Relaxed structures from a DFT study of Al on Sn's site next to Nb on Sn's site in SnO2 (P42/mnm)

They can include metastable forms and reference structures, such as a clean host or a free molecule. Learned potentials proposed many of the starting structures, and made any amorphous part.

A periodic cell (AlNbO80Sn38, charge +1, net moment 1 μB), relaxed in HSE06:
120
Lattice="9.5091 -4.7546 -6.3757 -4.7546 -9.5091 6.3757 -9.5091 4.7546 -6.3757" pbc="T T T"
O 0.896 -0.896 -11.168
O 1.45 -3.309 -9.572
O -1.405 -1.418 -9.567
O -3.292 1.461 -9.571
O 0.902 -0.903 -8.056
O -3.834 -5.681 -7.963
O -0.926 -3.83 -7.974
O 3.846 -3.826 -7.972
Sn -2.379 -2.381 -7.973
Sn 2.367 -2.382 -7.98
O -3.816 -0.914 -7.976
O -5.673 0.931 -7.97
O -3.413 -8.138 -6.378
O -1.489 -6.235 -6.375
O 3.301 -6.213 -6.376
Sn -0.016 -4.766 -6.378
Sn 4.758 -4.76 -6.378
Sn -4.749 -4.745 -6.375
O -3.293 -3.292 -6.374
O 1.448 -3.305 -6.39
O 6.224 -3.295 -6.378
O -6.211 -1.451 -6.376
O -1.446 -1.446 -6.392
Sn -4.748 0.005 -6.379
O -8.047 1.443 -6.366
O -3.26 1.439 -6.378
Al -9.4 4.645 -6.346
O -0.953 -8.604 -4.796
O 3.836 -8.593 -4.778
Sn -2.426 -7.165 -4.811
Sn -7.13 -7.124 -4.781
Sn 2.376 -7.133 -4.782
Sn 7.172 -7.088 -4.808
O -3.849 -5.687 -4.78
O 0.912 -5.678 -4.787
O 5.703 -5.655 -4.781
O -5.668 -3.823 -4.784
O -0.926 -3.827 -4.785
O 3.841 -3.838 -4.786
Sn -7.134 -2.376 -4.781
Sn -2.372 -2.367 -4.78
Sn 2.386 -2.402 -4.791
O -8.602 -0.933 -4.778
O -3.818 -0.914 -4.781
O 0.943 -0.944 -4.819
O -5.65 0.925 -4.774
Sn -7.124 2.36 -4.782
O -5.636 -8.626 -4.74
Nb -4.764 -9.496 -3.295
O -1.463 -10.964 -3.196
Sn -0.02 -9.493 -3.202
Sn 4.775 -9.494 -3.184
O -3.339 -8.096 -3.193
O 1.448 -8.051 -3.191
O 6.235 -8.027 -3.208
O -6.203 -6.2 -3.197
O -1.484 -6.228 -3.214
O 3.3 -6.21 -3.19
Sn -9.514 -4.761 -3.184
Sn -0.014 -4.765 -3.193
Sn 4.754 -4.751 -3.185
Sn -4.743 -4.729 -3.187
O -8.056 -3.305 -3.188
O -3.274 -3.276 -3.173
O 1.436 -3.287 -3.186
O -10.993 -1.474 -3.171
O -6.209 -1.458 -3.184
O -1.44 -1.419 -3.173
Sn 0.085 -0.084 -3.196
Sn -9.526 -0.017 -3.187
Sn -4.746 -0.009 -3.182
O -3.25 1.433 -3.156
O -5.649 -8.608 -1.694
Sn 2.311 -11.81 -1.58
O 0.886 -10.396 -1.594
O -0.948 -8.58 -1.604
O 3.836 -8.585 -1.596
Sn -7.121 -7.125 -1.6
Sn -2.377 -7.115 -1.599
Sn 2.374 -7.129 -1.594
O -8.584 -5.684 -1.594
O -3.832 -5.673 -1.599
O 0.907 -5.685 -1.599
O -10.445 -3.855 -1.584
O -5.67 -3.829 -1.588
O -0.916 -3.831 -1.591
Sn -11.919 -2.423 -1.569
Sn -7.139 -2.38 -1.593
Sn 2.359 -2.366 -1.585
Sn -2.329 -2.345 -1.569
O -8.604 -0.933 -1.592
O -3.807 -0.911 -1.585
O 0.9 -0.9 -1.505
O -1.47 -10.962 -0.013
O 3.3 -10.965 -0.002
Sn -4.75 -9.51 -0.029
Sn -0.034 -9.485 0.008
O -3.311 -8.053 -0.015
O 1.447 -8.052 0
O -10.959 -6.225 0.011
O -6.179 -6.231 -0.001
O -1.465 -6.208 0.005
Sn -9.501 -4.773 0.003
Sn 0.001 -4.759 0.002
Sn -4.742 -4.74 0.001
O -8.055 -3.306 0.004
O -3.269 -3.271 0.002
O -1.363 -1.351 -0.001
O 0.906 -10.43 1.585
O -5.643 -8.615 1.612
O -0.95 -8.587 1.607
Sn -7.098 -7.15 1.603
Sn -2.392 -7.127 1.599
O -8.571 -5.687 1.607
O -3.832 -5.671 1.595
O -0.913 -3.815 1.593
O -1.481 -10.956 3.188
O -3.344 -8.06 3.205
O -6.176 -6.241 3.22
O -5.641 -8.619 4.953

A periodic cell (AlNbO80Sn38), relaxed in HSE06:
120
Lattice="9.5091 -4.7546 -6.3757 -4.7546 -9.5091 6.3757 -9.5091 4.7546 -6.3757" pbc="T T T"
O 0.887 -0.889 -11.148
Nb 0 0.001 -9.7
O 1.443 -3.306 -9.573
O -1.417 -1.411 -9.567
O -3.294 1.462 -9.57
O 0.896 -0.901 -8.06
O -3.833 -5.676 -7.966
O -0.93 -3.826 -7.975
O 3.827 -3.829 -7.971
Sn -2.387 -2.373 -7.975
Sn 2.359 -2.378 -7.978
O -3.83 -0.908 -7.979
O -5.691 0.943 -7.969
O -3.378 -8.132 -6.355
O -1.479 -6.237 -6.381
O 3.3 -6.207 -6.375
Sn -4.752 -4.752 -6.374
Sn -0.021 -4.765 -6.379
Sn 4.752 -4.742 -6.373
O -3.297 -3.293 -6.376
O 1.428 -3.288 -6.384
O 6.206 -3.287 -6.361
O -6.215 -1.447 -6.377
O -1.453 -1.448 -6.392
Sn -4.759 0.016 -6.382
Sn 0 0 -6.395
O -8.052 1.444 -6.362
O -3.274 1.449 -6.386
O -5.641 -8.619 -4.773
O -0.929 -8.609 -4.775
O 3.843 -8.585 -4.785
Sn -2.409 -7.175 -4.811
Sn -7.129 -7.123 -4.783
Sn 2.377 -7.131 -4.783
Sn 7.164 -7.088 -4.811
O -3.832 -5.683 -4.778
O 0.912 -5.678 -4.785
O 5.683 -5.654 -4.775
O -5.663 -3.82 -4.78
O -0.936 -3.839 -4.786
O 3.816 -3.823 -4.784
Sn -7.132 -2.377 -4.781
Sn -2.38 -2.37 -4.778
Sn 2.354 -2.37 -4.781
O -8.601 -0.934 -4.78
O -3.832 -0.916 -4.789
O 0.909 -0.914 -4.78
O -5.668 0.926 -4.778
Sn -7.134 2.37 -4.783
O -1.46 -10.971 -3.194
Sn 0.017 -9.53 -3.186
Sn 4.771 -9.5 -3.19
O -3.338 -8.097 -3.192
O 1.461 -8.06 -3.19
O 6.232 -8.027 -3.208
O -6.196 -6.202 -3.198
O -1.477 -6.235 -3.208
O 3.294 -6.203 -3.19
Sn -9.517 -4.756 -3.185
Sn -0.016 -4.762 -3.19
Sn -4.733 -4.734 -3.186
Sn 4.738 -4.733 -3.186
O -8.054 -3.3 -3.186
O -3.281 -3.276 -3.166
O 1.431 -3.289 -3.182
O -10.982 -1.477 -3.166
O -6.209 -1.453 -3.186
O -1.446 -1.445 -3.193
Sn -9.53 -0.019 -3.186
Sn -4.747 0.003 -3.185
O -3.275 1.446 -3.184
Sn 0 0.001 -3.136
O -5.65 -8.607 -1.685
Sn 2.423 -11.923 -1.582
O 0.937 -10.451 -1.593
O -0.924 -8.6 -1.604
O 3.849 -8.575 -1.598
Sn -7.113 -7.129 -1.602
Sn -2.367 -7.135 -1.599
Sn 2.377 -7.131 -1.595
O -8.581 -5.679 -1.595
O -3.824 -5.682 -1.599
O 0.906 -5.687 -1.598
O -10.442 -3.85 -1.585
O -5.669 -3.831 -1.591
O -0.921 -3.832 -1.59
Sn -11.939 -2.433 -1.568
Sn -7.132 -2.377 -1.593
Sn -2.324 -2.32 -1.568
Sn 2.332 -2.339 -1.582
O -8.594 -0.923 -1.59
O -3.821 -0.904 -1.585
O 0.889 -0.892 -1.502
Al 0 0.001 -0.072
O -1.48 -10.957 -0.01
O 3.298 -10.952 0.013
Sn 0.004 -9.524 -0.006
O -3.301 -8.06 -0.016
O 1.46 -8.061 -0.002
O -10.961 -6.22 0.015
O -6.182 -6.22 -0.008
O -1.457 -6.215 0
Sn -9.507 -4.766 0.003
Sn -0.002 -4.755 0.002
Sn -4.733 -4.742 -0.003
O -8.054 -3.301 0.001
O -3.276 -3.271 -0.006
O -1.376 -1.376 0.021
O 0.913 -10.433 1.598
O -5.663 -8.594 1.595
O -0.923 -8.592 1.587
Sn -7.108 -7.138 1.595
Sn -2.375 -7.138 1.598
O -8.57 -5.685 1.591
O -3.818 -5.669 1.59
O -0.922 -3.825 1.597
O -1.479 -10.954 3.192
O -3.308 -8.063 3.182
O -6.185 -6.219 3.194
O -5.643 -8.616 4.873

A periodic cell (AlNbO80Sn38, charge +1, net moment 1 μB), relaxed in DD-r2SCAN (24.3% exact exchange):
120
Lattice="9.4416 -4.7208 -6.343 -4.7208 -9.4416 6.343 -9.4416 4.7208 -6.343" pbc="T T T"
O 0.893 -0.893 -11.112
O 1.436 -3.286 -9.524
O -1.4 -1.408 -9.517
O -3.27 1.448 -9.524
O 0.897 -0.898 -8.011
O -3.808 -5.642 -7.923
O -0.923 -3.799 -7.934
O 3.816 -3.796 -7.932
Sn -2.366 -2.364 -7.932
Sn 2.35 -2.365 -7.94
O -3.79 -0.908 -7.936
O -5.637 0.929 -7.931
O 1.434 -3.283 -6.358
O -1.437 -1.432 -6.36
O -3.391 -8.077 -6.347
O -1.477 -6.185 -6.344
O 3.279 -6.166 -6.345
Sn -4.719 -4.711 -6.344
Sn -0.018 -4.73 -6.347
Sn 4.723 -4.725 -6.347
O -3.274 -3.27 -6.341
O 6.175 -3.272 -6.349
O -6.167 -1.436 -6.345
Sn -4.717 0.007 -6.347
O -7.993 1.432 -6.334
O -3.242 1.43 -6.347
Al -9.336 4.614 -6.308
O -0.951 -8.538 -4.773
O 3.803 -8.528 -4.755
Sn -7.079 -7.075 -4.761
Sn -2.411 -7.111 -4.789
Sn 2.357 -7.08 -4.759
Sn 7.119 -7.037 -4.786
O -3.822 -5.646 -4.757
O 0.907 -5.637 -4.763
O 5.662 -5.615 -4.758
O -5.633 -3.793 -4.761
O -0.922 -3.794 -4.762
O 3.811 -3.807 -4.763
Sn -7.085 -2.357 -4.758
Sn 2.368 -2.385 -4.768
Sn -2.357 -2.349 -4.755
O -8.54 -0.926 -4.754
O -3.791 -0.908 -4.758
O 0.936 -0.938 -4.798
O -5.614 0.921 -4.75
Sn -7.075 2.344 -4.758
O -5.598 -8.564 -4.732
Nb -4.732 -9.428 -3.275
O -1.454 -10.882 -3.18
Sn -0.024 -9.421 -3.187
Sn 4.738 -9.426 -3.169
O -3.316 -8.034 -3.176
O 1.433 -7.993 -3.176
O 6.185 -7.972 -3.193
O -6.157 -6.156 -3.183
O -1.473 -6.179 -3.2
O 3.277 -6.162 -3.175
Sn -9.448 -4.725 -3.17
Sn -4.712 -4.694 -3.172
Sn -0.015 -4.73 -3.178
Sn 4.719 -4.716 -3.17
O -8.003 -3.282 -3.173
O -3.256 -3.253 -3.157
O 1.421 -3.262 -3.171
O -10.915 -1.46 -3.155
O -6.164 -1.444 -3.168
O -1.43 -1.405 -3.157
Sn 0.085 -0.085 -3.184
Sn -9.46 -0.015 -3.172
Sn -4.713 -0.008 -3.167
O -3.232 1.424 -3.142
O -5.615 -8.541 -1.68
Sn 2.288 -11.72 -1.575
O 0.876 -10.318 -1.587
O -0.947 -8.514 -1.596
O 3.804 -8.521 -1.589
Sn -7.074 -7.072 -1.593
Sn -2.361 -7.06 -1.59
Sn 2.355 -7.076 -1.587
O -8.523 -5.643 -1.588
O -3.806 -5.632 -1.592
O 0.9 -5.644 -1.592
O -10.375 -3.824 -1.578
O -5.636 -3.799 -1.582
O -0.913 -3.801 -1.584
Sn -11.837 -2.404 -1.561
Sn -7.09 -2.362 -1.586
Sn -2.315 -2.328 -1.561
Sn 2.34 -2.347 -1.578
O -8.542 -0.926 -1.585
O -3.779 -0.905 -1.579
O 0.892 -0.892 -1.498
O -1.459 -10.881 -0.014
O 3.275 -10.884 -0.006
Sn -4.72 -9.44 -0.028
Sn -0.037 -9.415 0.007
O -3.292 -7.995 -0.015
O 1.432 -7.995 -0.001
O -10.88 -6.177 0.01
O -6.136 -6.183 -0.003
O -1.454 -6.16 0.006
Sn -9.436 -4.737 0.002
Sn -4.711 -4.704 -0.001
Sn 0 -4.723 0.001
O -8.003 -3.283 0.002
O -3.252 -3.25 0
O -1.356 -1.341 -0.002
O 0.901 -10.358 1.575
O -5.607 -8.551 1.604
O -0.948 -8.523 1.598
Sn -7.051 -7.096 1.593
Sn -2.378 -7.075 1.591
O -8.511 -5.647 1.598
O -3.807 -5.632 1.586
O -0.91 -3.785 1.585
O -1.472 -10.874 3.17
O -3.325 -8.002 3.188
O -6.135 -6.191 3.202
O -5.612 -8.549 4.913

A periodic cell (AlNbO80Sn38), relaxed in DD-r2SCAN (24.3% exact exchange):
120
Lattice="9.4416 -4.7208 -6.343 -4.7208 -9.4416 6.343 -9.4416 4.7208 -6.343" pbc="T T T"
O 0.884 -0.886 -11.098
Nb 0 0 -9.647
O 1.429 -3.283 -9.524
O -1.409 -1.404 -9.516
O -3.272 1.449 -9.521
O 0.893 -0.898 -8.013
O -3.805 -5.638 -7.925
O -0.925 -3.797 -7.934
O 3.797 -3.801 -7.93
Sn -2.372 -2.359 -7.932
Sn 2.343 -2.363 -7.936
O -3.802 -0.904 -7.938
O -5.653 0.938 -7.928
O 1.416 -3.268 -6.35
O -1.442 -1.437 -6.359
Sn 0 0 -6.359
O -3.254 1.437 -6.352
O -3.354 -8.075 -6.323
O -1.465 -6.19 -6.349
O 3.279 -6.162 -6.342
Sn -4.719 -4.72 -6.341
Sn -0.021 -4.732 -6.346
Sn 4.719 -4.71 -6.34
O -3.276 -3.273 -6.342
O 6.158 -3.266 -6.328
O -6.169 -1.435 -6.344
Sn -4.726 0.016 -6.349
O -7.996 1.431 -6.33
O -5.605 -8.555 -4.756
O 3.813 -8.523 -4.76
Sn -7.078 -7.074 -4.759
Sn -2.391 -7.122 -4.786
Sn 2.36 -7.081 -4.758
Sn 7.111 -7.04 -4.786
O -3.804 -5.644 -4.753
O 0.908 -5.639 -4.76
O -5.625 -3.792 -4.754
O -0.931 -3.809 -4.761
O 3.787 -3.795 -4.759
Sn -7.081 -2.36 -4.757
Sn -2.362 -2.353 -4.753
Sn 2.337 -2.354 -4.756
O -8.538 -0.929 -4.754
O -3.803 -0.912 -4.764
O 0.905 -0.91 -4.754
O -5.63 0.921 -4.752
Sn -7.085 2.354 -4.759
O -0.924 -8.545 -4.749
O 5.645 -5.617 -4.749
O -1.449 -10.89 -3.177
Sn 0.016 -9.462 -3.17
Sn 4.736 -9.433 -3.174
O -3.312 -8.037 -3.173
O 1.448 -8.004 -3.173
O 6.183 -7.974 -3.191
O -6.15 -6.158 -3.181
O -1.463 -6.188 -3.191
O 3.272 -6.158 -3.173
Sn -9.45 -4.722 -3.169
Sn -4.701 -4.702 -3.169
Sn -0.016 -4.728 -3.174
Sn 4.704 -4.7 -3.17
O -8 -3.279 -3.169
O 1.42 -3.268 -3.165
O -6.163 -1.441 -3.169
O -1.435 -1.433 -3.177
Sn -9.462 -0.019 -3.169
Sn -4.713 0.002 -3.169
O -3.255 1.434 -3.167
O -3.261 -3.256 -3.149
O -10.902 -1.465 -3.149
Sn 0 0 -3.119
O -5.614 -8.543 -1.67
Sn 2.404 -11.838 -1.574
O 0.932 -10.379 -1.585
O -0.919 -8.537 -1.595
O 3.819 -8.513 -1.589
Sn -7.065 -7.078 -1.593
Sn -2.349 -7.082 -1.589
Sn 2.36 -7.081 -1.586
O -8.518 -5.64 -1.587
O -3.796 -5.644 -1.59
O 0.902 -5.649 -1.589
O -10.37 -3.82 -1.577
O -5.632 -3.803 -1.582
O -0.916 -3.803 -1.582
Sn -11.855 -2.416 -1.56
Sn -7.081 -2.36 -1.584
Sn -2.308 -2.304 -1.56
Sn 2.317 -2.324 -1.574
O -8.53 -0.917 -1.582
O -3.793 -0.9 -1.577
O 0.885 -0.889 -1.496
Al 0 0 -0.07
O -1.467 -10.878 -0.009
O 3.275 -10.872 0.013
Sn 0.005 -9.457 -0.006
O -3.279 -8.004 -0.016
O 1.448 -8.006 -0.001
O -10.88 -6.175 0.015
O -6.138 -6.174 -0.008
O -1.445 -6.168 0.001
Sn -9.44 -4.731 0.003
Sn -4.701 -4.709 -0.003
Sn -0.002 -4.722 0.003
O -8 -3.279 0.001
O -3.256 -3.251 -0.006
O -1.367 -1.366 0.02
O 0.909 -10.362 1.591
O -5.626 -8.531 1.589
O -0.918 -8.53 1.579
Sn -7.059 -7.087 1.587
Sn -2.359 -7.088 1.59
O -8.508 -5.646 1.584
O -3.791 -5.632 1.582
O -0.918 -3.797 1.59
O -1.466 -10.875 3.176
O -3.286 -8.008 3.166
O -6.141 -6.173 3.178
O -5.606 -8.552 4.847

A periodic cell (AlNbO80Sn38, charge +1, net moment 1 μB), relaxed in HSEsol:
120
Lattice="9.4363 -4.7181 -6.3447 -4.7181 -9.4363 6.3447 -9.4363 4.7181 -6.3447" pbc="T T T"
O 0.89 -0.89 -11.113
O 1.435 -3.283 -9.526
O -1.399 -1.406 -9.52
O -3.267 1.448 -9.526
O 0.893 -0.895 -8.019
O -3.804 -5.635 -7.925
O -0.922 -3.797 -7.937
O 3.814 -3.794 -7.934
Sn -2.365 -2.361 -7.936
Sn 2.348 -2.363 -7.942
O -3.789 -0.905 -7.939
O -5.634 0.929 -7.933
O 1.432 -3.277 -6.36
O -1.436 -1.432 -6.363
O -3.391 -8.071 -6.35
O -1.477 -6.184 -6.346
O 3.274 -6.163 -6.346
Sn -4.715 -4.707 -6.346
Sn -0.018 -4.727 -6.349
Sn 4.719 -4.721 -6.348
O -3.271 -3.265 -6.344
O 6.174 -3.272 -6.349
O -6.165 -1.436 -6.347
Sn -4.716 0.009 -6.349
O -7.988 1.432 -6.336
O -3.238 1.429 -6.349
Al -9.341 4.622 -6.311
O -0.95 -8.537 -4.774
O 3.802 -8.526 -4.756
Sn -7.073 -7.072 -4.761
Sn -2.408 -7.107 -4.789
Sn 2.355 -7.076 -4.76
Sn 7.113 -7.032 -4.786
O -3.82 -5.642 -4.758
O 0.905 -5.632 -4.765
O 5.657 -5.61 -4.758
O -5.628 -3.791 -4.762
O -0.922 -3.793 -4.763
O 3.808 -3.804 -4.764
Sn -7.082 -2.356 -4.759
Sn 2.364 -2.38 -4.768
Sn -2.356 -2.346 -4.758
O -8.538 -0.925 -4.756
O -3.791 -0.906 -4.76
O 0.932 -0.934 -4.794
O -5.61 0.922 -4.752
Sn -7.073 2.345 -4.76
O -5.592 -8.561 -4.733
Nb -4.727 -9.425 -3.276
O -1.454 -10.877 -3.181
Sn -0.021 -9.42 -3.187
Sn 4.736 -9.421 -3.171
O -3.314 -8.03 -3.178
O 1.433 -7.989 -3.177
O 6.182 -7.965 -3.194
O -6.154 -6.153 -3.184
O -1.472 -6.177 -3.201
O 3.273 -6.159 -3.176
Sn -9.442 -4.724 -3.171
Sn -4.709 -4.692 -3.173
Sn -0.015 -4.726 -3.179
Sn 4.714 -4.712 -3.171
O -7.997 -3.279 -3.174
O -3.253 -3.251 -3.159
O 1.42 -3.259 -3.171
O -10.909 -1.46 -3.157
O -6.163 -1.444 -3.17
O -1.434 -1.405 -3.158
Sn 0.079 -0.078 -3.175
Sn -9.455 -0.015 -3.173
Sn -4.711 -0.007 -3.168
O -3.226 1.42 -3.143
O -5.609 -8.539 -1.685
Sn 2.298 -11.724 -1.574
O 0.88 -10.318 -1.588
O -0.943 -8.513 -1.597
O 3.803 -8.517 -1.59
Sn -7.068 -7.069 -1.594
Sn -2.359 -7.058 -1.592
Sn 2.353 -7.072 -1.588
O -8.519 -5.64 -1.588
O -3.804 -5.628 -1.593
O 0.898 -5.64 -1.593
O -10.368 -3.823 -1.578
O -5.631 -3.798 -1.582
O -0.912 -3.799 -1.585
Sn -11.829 -2.402 -1.563
Sn -7.087 -2.36 -1.586
Sn -2.315 -2.326 -1.563
Sn 2.336 -2.343 -1.578
O -8.539 -0.924 -1.585
O -3.781 -0.905 -1.579
O 0.889 -0.89 -1.495
O -1.461 -10.874 -0.014
O 3.275 -10.879 -0.004
Sn -4.717 -9.434 -0.027
Sn -0.033 -9.414 0.006
O -3.288 -7.991 -0.017
O 1.434 -7.99 -0.001
O -10.875 -6.175 0.01
O -6.132 -6.182 -0.003
O -1.454 -6.158 0.004
Sn -9.43 -4.735 0.002
Sn -4.708 -4.702 -0.001
Sn -0.001 -4.721 0.001
O -7.998 -3.28 0.002
O -3.249 -3.246 0
O -1.358 -1.337 -0.003
O 0.9 -10.353 1.576
O -5.604 -8.546 1.605
O -0.944 -8.52 1.597
Sn -7.046 -7.093 1.593
Sn -2.375 -7.072 1.59
O -8.506 -5.643 1.598
O -3.804 -5.627 1.585
O -0.909 -3.781 1.584
O -1.472 -10.868 3.171
O -3.321 -7.994 3.188
O -6.128 -6.192 3.203
O -5.601 -8.55 4.928

A periodic cell (AlNbO80Sn38), relaxed in HSEsol:
120
Lattice="9.4363 -4.7181 -6.3447 -4.7181 -9.4363 6.3447 -9.4363 4.7181 -6.3447" pbc="T T T"
O 0.881 -0.884 -11.099
Nb 0 0 -9.647
O 1.428 -3.281 -9.527
O -1.407 -1.402 -9.519
O -3.269 1.449 -9.523
O 0.889 -0.895 -8.021
O -3.803 -5.634 -7.927
O -0.924 -3.795 -7.936
O 3.795 -3.8 -7.932
Sn -2.371 -2.356 -7.936
Sn 2.341 -2.362 -7.939
O -3.801 -0.902 -7.94
O -5.65 0.937 -7.93
O -1.466 -6.189 -6.35
O 1.414 -3.263 -6.353
O -1.442 -1.436 -6.361
Sn -4.724 0.017 -6.351
Sn 0 0 -6.362
O -3.25 1.436 -6.355
O -3.353 -8.071 -6.322
O 3.276 -6.159 -6.343
Sn -4.716 -4.716 -6.342
Sn -0.022 -4.729 -6.348
Sn 4.716 -4.707 -6.342
O -3.273 -3.269 -6.344
O 6.156 -3.262 -6.33
O -6.167 -1.435 -6.346
O -7.991 1.43 -6.331
O -5.599 -8.552 -4.755
O -0.923 -8.542 -4.75
O 3.812 -8.519 -4.762
Sn -7.072 -7.071 -4.76
Sn -2.39 -7.119 -4.787
Sn 2.359 -7.077 -4.759
Sn 7.108 -7.035 -4.787
O -3.802 -5.64 -4.754
O 0.906 -5.635 -4.762
O 5.64 -5.612 -4.75
O -5.62 -3.789 -4.756
O -0.93 -3.808 -4.763
O 3.785 -3.793 -4.761
Sn -7.077 -2.359 -4.758
Sn -2.362 -2.352 -4.754
Sn 2.335 -2.352 -4.758
O -8.535 -0.928 -4.756
O -3.802 -0.909 -4.766
O 0.902 -0.908 -4.755
O -5.626 0.92 -4.754
Sn -7.082 2.354 -4.76
O -1.449 -10.885 -3.178
Sn 0.017 -9.458 -3.171
Sn 4.734 -9.428 -3.174
O -3.311 -8.034 -3.174
O 1.449 -7.999 -3.174
O 6.181 -7.968 -3.193
O -6.147 -6.155 -3.182
O -1.463 -6.186 -3.193
O 3.269 -6.155 -3.174
Sn -9.444 -4.72 -3.17
Sn -4.697 -4.698 -3.17
Sn -0.016 -4.726 -3.174
Sn 4.701 -4.696 -3.171
O -7.994 -3.276 -3.17
O 1.419 -3.265 -3.166
O -6.161 -1.441 -3.17
O -1.435 -1.433 -3.178
Sn -9.457 -0.02 -3.17
Sn -4.711 0.003 -3.17
O -3.252 1.434 -3.169
O -3.257 -3.251 -3.149
O -10.898 -1.466 -3.149
Sn 0 0 -3.118
O -5.607 -8.541 -1.677
Sn 2.404 -11.832 -1.575
O 0.931 -10.373 -1.585
O -0.918 -8.534 -1.595
O 3.819 -8.508 -1.59
Sn -7.059 -7.074 -1.594
Sn -2.348 -7.079 -1.591
Sn 2.359 -7.077 -1.587
O -8.514 -5.636 -1.587
O -3.794 -5.641 -1.591
O 0.899 -5.646 -1.59
O -10.363 -3.82 -1.577
O -5.628 -3.802 -1.582
O -0.915 -3.802 -1.582
Sn -11.849 -2.416 -1.559
Sn -7.077 -2.359 -1.585
Sn -2.306 -2.302 -1.559
Sn 2.314 -2.322 -1.575
O -8.527 -0.916 -1.582
O -3.791 -0.898 -1.577
O 0.883 -0.887 -1.494
Al 0 0 -0.063
O -1.469 -10.872 -0.01
O 3.272 -10.866 0.013
Sn 0.005 -9.452 -0.006
O -3.277 -8 -0.017
O 1.449 -8.001 -0.001
O -10.875 -6.173 0.015
O -6.133 -6.173 -0.008
O -1.446 -6.167 0.001
Sn -9.434 -4.729 0.003
Sn -4.697 -4.707 -0.003
Sn -0.003 -4.719 0.002
O -7.994 -3.276 0.001
O -3.253 -3.247 -0.006
O -1.366 -1.365 0.022
O 0.908 -10.356 1.591
O -5.621 -8.528 1.589
O -0.916 -8.526 1.579
Sn -7.054 -7.084 1.587
Sn -2.357 -7.084 1.591
O -8.503 -5.642 1.584
O -3.789 -5.628 1.582
O -0.916 -3.796 1.59
O -1.467 -10.87 3.176
O -3.283 -8.003 3.167
O -6.138 -6.17 3.179
O -5.601 -8.549 4.851
